Computed values

When a defect pair of S substituting for O and W substituting for Hf in monoclinic HfO2 (P21/c) (charge -1, spin 3/2, on the O site with 3 Hf at a mean 2.08 Å, about C1 symmetry, nucleus: Hf with 7 O at 1.99 to 2.28 Å, 3.84 Å from the atom with the most spin) is calculated with DD-PBE0 on HSE06 geometries (remark: hardly checked against measurements for such a metal; the isotropic part lacks core polarization), the isotropic ¹⁷⁷Hf hyperfine coupling a is 5.31 MHz and the axial ¹⁷⁷Hf hyperfine coupling b (A∥ = a + 2b) is -0.37 MHz.